{"compound": "indium zinc oxide (amorphous, 1 In per 3 Zn)", "system": "O atom (bonded to 3 In and 2 Zn at 1.96 to 2.37 Å), defect-free quenched configuration #5", "method": "LAK on r2SCAN geometries", "remark": "such values missed their lab check; a learned potential made the glass; the sign means little, as η is near 1", "NQCC C_Q for ¹⁷O [MHz]": -2.70}
{"compound": "gallium zinc oxide (amorphous, 1 Ga per 2 Zn)", "system": "O atom (neighbours Zn at 1.92 Å (which has 4 O), Zn at 1.93 Å (4 O), Zn at 2.02 Å (3 O), Zn at 2.06 Å (5 O); 3.53 Å from the defect) at an O vacancy (charge 0; the missing O was bonded to 1 Ga and 3 Zn; nearest metals Zn at 1.7 Å, Zn at 1.8 Å, Zn at 1.9 Å, Ga at 3.0 Å and Zn at 3.2 Å)", "method": "HSE06 on r2SCAN geometries", "remark": "such values missed their lab check; a learned potential made the glass; includes a lasting rearrangement of the glass", "NQCC C_Q for ¹⁷O [MHz]": -1.82, "asymmetry parameter η of the electric field gradient tensor": 0.65}